Calculated properties

Crystal, System, Method, Remark, Distance from the sheet's mid-plane [Å]
one potassium atom on an unsupported 1H-MoTe2 monolayer with a pair of tellurium vacancies stacked directly above one another in the two faces, where it lands, r²SCAN+rVV10, this method missed its lab check, 3.42